Simulation summary

uncovered (111) face of palladium, surface Pd atom (bonded to 9 Pd, and to I of the adsorbate; level with the adsorbate-free surface's top heavy atom; one of 6 alike) beside reacted SiH2I2 (split into SiH (on Pd), H (on Pd) and 2 × I (on Pd)), coverage 0.95 per nm²
functional: PBEsol ΔSCF on r²SCAN+rVV10 geometries
remark: its lab check passed, but had no case like this; other products may be lower
core-level Pd 3d5/2 binding energy (from the Fermi level, calibrated to one measured line): 335.08 eV
core-level Pd 3d5/2 binding-energy shift (relative to the substrate's own line): -0.01 eV